Hf on Al's site next to interstitial O in α-Al2O3 in R-3c (charge 0, spin 1/2, about C1 symmetry, nucleus: Al with 6 O at 1.84 to 2.00 Å, 1.84 Å from the atom with the most spin) was studied in HSE06 (remark: this charge is never the stable one; the isotropic part lacks core polarization), where its ²⁷Al isotropic hyperfine coupling constant equals -15.8 MHz and its axial part b of the aluminum-27 hyperfine interaction (A∥ = A_iso + 2b) equals 1.01 MHz.
Within G0W0@ωB97X-D3(BJ)//ωB97X-D3(BJ), gaseous RuO4 (name: ruthenium tetroxide) (remark: not checked against measurements) is found to have a negative of the energy of occupied level 1 relative to vacuum, counted from the highest, degenerate levels grouped of 12.6 eV, a negative of the energy of occupied level 2 relative to vacuum, counted from the highest, degenerate levels grouped of 13.4 eV, a negative of the energy of occupied level 3 relative to vacuum, counted from the highest, degenerate levels grouped of 13.9 eV, a negative of the energy of occupied level 4 relative to vacuum, counted from the highest, degenerate levels grouped of 17.6 eV, a negative of the energy of occupied level 5 relative to vacuum, counted from the highest, degenerate levels grouped of 17.8 eV and a negative of the energy of occupied level 6 relative to vacuum, counted from the highest, degenerate levels grouped of 30.3 eV.
Within r²SCAN + T-matrix, H_N in cubic boron nitride (charge +1, 1 unpaired electron) (remark: not checked against measurements; the defect's scattering is probably a little low; a charged defect's resonance can depend on the cell's size; leaves out scattering by the defect's spin or reorientation) is found to have a f_res,min from the phonon scattering phase shifts, sharp or broad resonance of 9.2 THz.
Within r2SCAN, interstitial H near the interface of ZrO2/SiO2 on Si(001) (4.9 Å into the amorphous ZrO2 from interface 2, the first interface of SiO2 with ZrO2, bonded to 1 O at charge +1, bonded to 3 Zr at charge -1) (remark: one site in one model; shallow levels aren't counted) is found to have a stable charge state throughout the Si band gap of -1 e.
Me-amd/NiAl(100) (Al-terminated) (1.0 nm² cell, Me-amd: N,N'-dimethylacetamidinate) was studied in RPBE//rev-vdW-DF2 (remark: not checked against measurements), where its average formation energy per adsorbate at a coverage of 1.0 nm⁻², relative to gas-phase CH₄, NH₃ and H₂ equals 3.46 eV, its average formation energy per adsorbate at a coverage of 2.0 nm⁻², relative to gas-phase CH₄, NH₃ and H₂ equals 3.71 eV, its average formation energy per adsorbate at a coverage of 3.0 nm⁻², relative to gas-phase CH₄, NH₃ and H₂ equals 4.08 eV and its average formation energy per adsorbate at a coverage of 4.0 nm⁻², relative to gas-phase CH₄, NH₃ and H₂ equals 5.05 eV.
The Mg_Ga–Mg_Ga complex in gallium(III) nitride (GaN) (charge -1, spin 1/2, about Cs symmetry, nucleus: Ga with 4 N at 1.92 to 1.97 Å, 4.53 Å from the atom with the most spin, mean of 2 alike) was studied in HSE06 (remark: the isotropic part lacks core polarization), where its gallium-69 hyperfine parameter along the principal axis of weakest coupling equals -9.69 MHz, its intermediate-magnitude principal value of the ⁶⁹Ga hyperfine tensor equals -13.1 MHz and its gallium-69 hyperfine parameter along the principal axis of strongest coupling equals -13.6 MHz.
Within PBEsol on HSE06 geometries, Hg on Ge's site in rutile GeO2 in P42/mnm (charge -1, spin 1/2, about D2h symmetry, nucleus: O with 2 Ge at 1.78 Å and 1 Hg at 2.15 Å, 2.15 Å from the atom with the most spin, mean of 2 alike) is found to have a ¹⁷O isotropic hyperfine coupling constant of 8.50 MHz, an anisotropic part b of the ¹⁷O hyperfine interaction (A∥ = a_iso + 2b) of -0.01 MHz, an electric quadrupole interaction constant eQV_zz/h of O-17 of 6.74 MHz and a net spin within the atom's Voronoi cell of -0.004 electrons.
Within r2SCAN, vacancy-assisted hafnium migration in cubic OsAl in Pm3̄m (starting from Hf on Os's site and a vacancy of Os, whose lowest pair has Hf moved to Al's site, rich limits set by the pure elements or spontaneous vacancies, ignoring other compounds) (remark: this method missed its lab check; an upper bound; diffusion in real samples may be far faster) is found to have an Ea for diffusion, equilibrium cv, Os-rich of 4.25 eV and an Ea for diffusion, equilibrium cv, Al-rich of 3.36 eV.
Er_Cd in cubic ordered Mg₀.₇₅Cd₀.₂₅Te in P4̄3m (an ordered alloy) was studied in HSE06 (remark: this method missed its lab check), where its maximum stable charge state equals 1 e and its minimum stable charge q_min equals 0.00 e.
Au_Zn in zinc(II) oxide (ZnO) (net spin 1 μB at charge 0 and 0 μB at charge -1) was studied in r2SCAN (remark: such values missed their lab check), where its ΔE_rel at q = 0, initial geometry q = -1 equals 0.52 eV, its Huang–Rhys S of the final charge state 0 after a vertical transition at the geometry of charge state -1 equals 20, its effective phonon energy ħΩ in charge state 0, along the 0/-1 configuration coordinate equals 19 meV, its ΔE_rel at q = -1, initial geometry q = 0 equals 0.63 eV, its Huang–Rhys S of the final charge state -1 after a vertical transition at the geometry of charge state 0 equals 26 and its effective phonon energy ħΩ in charge state -1, along the 0/-1 configuration coordinate equals 18 meV.
Interstitial Ag in alpha-TeO2 in P41212 (in the growth that favours it most, with chemical potentials relative to the elements of 0 eV for Ag) was studied in r²SCAN with HSE06 band edges (remark: a lower state may be missing; an unsure finite-size correction; not checked against measurements), where its defect formation energy of the +3 charge state for EF at the valence band edge equals -1.33 eV.
Cu on La's site in hexagonal La2O3 in P-3m1 (net spin 1 μB at charge +1 and 0 μB at charge 0) was studied in HISS (remark: it has rearranged away from the named sites; the same atoms are lower as another defect; the host also self-traps holes; such barriers missed their lab check, and real ones can be far lower), where its nonradiative hole capture barrier in the Marcus approximation, charge state 0 before capture equals 0.00 eV.
Within ωB97X-D3(BJ), gaseous Y(NH2)(OiPr)2⁺ (doublet, cation of: amidodiisopropoxoyttrium) is found to have a q_Hirshfeld(Y) of 1.07 e, a Hirshfeld partial charge on the amido ligand of 0.30 e, a Hirshfeld charge on each isopropoxo ligand of -0.18 e, a Hirshfeld atomic spin population of yttrium of 0.04, a spin population of the amido fragment from Hirshfeld analysis of 0.95 and a Hirshfeld spin population on each isopropoxo ligand of 0.01.
a coherent, periodic (001) multilayer of perovskite-phase BaTiO₃ and BaSnO₃ (3 and 1 cation planes in turn, stress-free, space group Amm2, pseudocubic axes a ≤ b) was studied in LDA (remark: not checked against measurements; its symmetry isn't settled), where its site-averaged Ti polar displacement δa equals 0.114 Å, its mean polar displacement Δ_Ti along b equals 0.114 Å and its average polar displacement of Ti along c equals 0.000 Å.
Within RPBE on rescaled PBEsol geometries, an additional O atom in a-VN (begun with parallel moments, in one cell, at the most stable site, with nearby atoms V 1.94, V 1.99, V 2.07, V 2.29 Å away, without zero-point energy) (remark: not checked against measurements; the magnetic state may change with the impurity at a site; the glass itself settled at a site, which makes this unsure; a most stable site has a host atom moved to another place, and a lower one may have been missed; a learned potential made the glass) is found to have a lowest site solution energy per atom referenced to gaseous O₂ in its triplet state of -2.95 eV.
Within HSE06, Zn on Hf's site near the interface of amorphous HfO2 on amorphous InGaZnO4 (1.3 Å into the amorphous HfO2 from interface 2, at a site bonded to 6 O) (remark: one site in one model; a metastable level; this method missed its lab check) is found to have a (-1/-2) charge transition level above the VBM of amorphous InGaZnO₄ of 1.86 eV, a depth of the (-1/-2) defect level below the conduction band edge of amorphous InGaZnO₄ of 0.77 eV, a (-1/-2) charge transition level above the VBM of amorphous HfO₂ of 1.36 eV and a depth of the (-1/-2) defect level below the conduction band edge of amorphous HfO₂ of 4.19 eV.
An added O atom (bonded to 2 Si at 1.62 to 1.65 Å with an angle of 131°; 0.1 Å into the Si from the interface) at interstitial O (charge 0; 0.1 Å into the Si from the interface) in a stack of SiO₂/Si(001) (biaxial strain: 1.5%, compressive) was studied in PBEsol ΔSCF on HSE06 geometries (remark: atoms' shifts narrowly missed their lab check; one small model of the interface; includes this model's interface dipole), where its EB − ⟨EB⟩ for O 1s (average taken inside the amorphous SiO₂ without the defect) equals -1.07 eV, its initial-state component of the O 1s binding-energy shift, referenced to the average peak position inside the pristine a-SiO₂ equals 0.01 eV and its core-hole screening part of the oxygen 1s XPS peak shift from the mean position inside the defect-free amorphous SiO₂ layer equals -1.08 eV.
the gas-phase protolysis ScCp2Cl + HI → ScCpClI + CpH was studied in r²SCAN-D4//ωB97X-D3(BJ) (remark: the same calculation in ωB97M-V missed its lab check on activation energies; the saddle lies below the separated products), where its Δ‡H at 298 K (singlet PES, referenced to separated reactants) equals -12.4 kJ mol⁻¹.
Within RPBE on rescaled r²SCAN geometries, an isolated [100] nanowire with a diameter of 1.02 nm, made of orthorhombic titanium monosilicide (TiSi) in Pnma (36 atoms per repeat, as Ti18Si18, 300 K, current along the wire) (remark: not checked against measurements; functionals differ widely on its moments) is found to have a ballistic conductance Gb with EF shifted by -0.2 eV of 2.98 G₀, a ballistic conductance Gb with EF shifted by -0.1 eV of 2.17 G₀, a ballistic conductance Gb with EF shifted by +0.1 eV of 1.72 G₀ and a ballistic conductance Gb with EF shifted by +0.2 eV of 2.02 G₀.
An O atom (bonded to 2 Ga and 1 Zn; to 2 Ga and 2 Zn without the defect; 2.91 Å from the defect) at an O vacancy holding two H (charge +2; as one H on metal and a hydroxyl; the missing O was bonded to 2 Ga and 1 Zn; nearest metals Ga at 1.7 Å, Zn at 2.0 Å, Ga at 2.9 Å, Zn at 3.0 Å and Ga at 3.3 Å) in amorphous gallium-zinc oxide (1:5 Ga:Zn) was studied in r2SCAN (remark: not checked against measurements; a learned potential made the glass; without the cell's charged background, about 0.2 eV higher per unit of positive charge; with the core hole its sign may differ), where its O 1s binding energy shift without final-state effects, relative to the O average in the defect-free film equals 0.56 eV and its initial-state oxygen 1s core-electron binding energy minus that of the same atom without the defect equals 0.09 eV.
Within HISS, Ag_Ti in antiferrodistortive STO (net spin 1 μB at charge -2 and 0 μB at charge -3) (remark: depends on the cell's size; may include a distortion of the host itself; from an extrapolated curve; such barriers missed their lab check, and real ones can be far lower) is found to have a classical hole-capture energy barrier from the crossing of the configuration-coordinate curves, initial charge -3 of 0.55 eV.
Within HSE06 on r²SCAN+rVV10 geometries, polar orthorhombic HfO₂ (space group 29) with cation-site Gd at 12.5% and compensating O vacancies on 3.12% of the O sublattice ((001) film at +2% biaxial strain, one quasi-random Hf28Gd4O62 cell, uniform polarization reversal with the polar and spacer layers swapping roles) (remark: 4f levels left out) is found to have a theoretical energy gap (at the transition state) of 5.53 eV.
Within PBEsol, monoclinic Cu₆Sn₅ in C2/c (η′-phase structure, axes b < c < a, β = 98°, in shear on (100) along [010], other stresses relaxed) (remark: the same calculation in r2SCAN missed its lab check; earlier instabilities weren't tested) is found to have an ideal shear strength (first maximum of the true stress) of 6.19 GPa.
Within HSE06 (relaxed in HSE06) + transition-state theory with r²SCAN prefactors, H_i defect in amorphous In-Ga-Zn oxide, cation ratio In:Ga:Zn = 2:2:1 (168-atom sample no. 2) (remark: a learned potential made the glass; the activation energy is too high, to judge by measurements) is found to have a log10 D0 (cm²/s), q = +1, 100–400 °C of -1.0.